Computed values

Calculations on an ultrathin sheet of Ga₃In₃S₂Te₄ (Cm) (1-layer-thick film) with HSE06+D3 yield an electron affinity of 3.7 eV.

With r²SCAN, we obtain for VSiGe (P3212) a density of states within about 0.4 eV of the Fermi level of 0.462 states/eV per atom and an energy of mixing from VSi2 and VGe2 in the P6222 structure of 35.61 meV/atom.

Calculations on the (100) AsGa₃In₂P₄ surface (Imm2) (film thickness 8.0 Å) with HSE yield a computed band gap of 1.7 eV.

Calculations on the (11-20) surface of LuPtP (P-6m2) (6.1 Å film) with r²SCAN yield a work function of 4.3 eV.